Simulation summary

BaSr3Sn4O12 (space group Pm) was studied in DFT-HSE06, where its calculated SOC-corrected band gap equals 3.36 eV, its calculated density equals 6.60 g cm⁻³ and its energy relative to competing phases equals 10 meV per atom.

Within DFT-HSE06, AgMgGaSe3 (silver magnesium gallium selenide) (space group C222_1, #20) is found to have a formation energy from the elements of -0.9 eV atom⁻¹.

Sr24V15SbO64 (space group R3m, #160) was studied in DFT-HSE06, where its calculated energy gap equals 5.2 eV.

Within DFT-r2SCAN, Hf6GaSb2 (hafnium gallium antimonide) (space group P-62m, #189) is found to have a magnetic moment of 0.0 μB/atom.

Within DFT-r2SCAN, Y15Pt16AgP16 (yttrium platinum silver phosphide) (space group Fmm2, #42) is found to have a magnetic moment of 0.0 μB/atom.

Ruddlesden–Popper Sr3Ti2O7 (space group I4/mmm, #139) was studied in DFT-HSE06 (remark: or more), where its largest principal electron effective mass (HSE06) equals 50 m_e.

Within RPBE, a (01-18) slab of YZr3N4 (yttrium zirconium nitride) (space group R-3m, #166) is found to have a RPBE adsorption energy of H of -0.21 eV, a RPBE adsorption energy of N of 0.60 eV and a ΔE_H* − ΔE_N* (RPBE) of -0.81 eV.

CaMg8Zn3Te12 (calcium magnesium zinc telluride) (space group P1, #1) was studied in r2SCAN+rVV10, where its volume per atom equals 33 Å³ per atom.